First-principles data

When a surface Ge atom (bonded to 3 Ge, and to O of the adsorbate; 1.7 Å below the adsorbate-free surface's top heavy atom) beside reacted CO (turned into CHO2 (with OH from the slab, on Ge)) on Ge(100)-(2×1), with one OH and one H on each dimer, and every OH on the same side of the row (coverage 0.78 per nm²) is calculated with PBEsol ΔSCF on r2SCAN+rVV10 geometries (remark: a 3p hole stands in for the 3d one; other products may be lower), the Ge 3d5/2 core ionization energy (relative to the vacuum level of the surface with no adsorbate, calibrated using one experimental peak) is 34.50 eV and the Ge 3d5/2 binding energy shift relative to the substrate peak is 0.63 eV.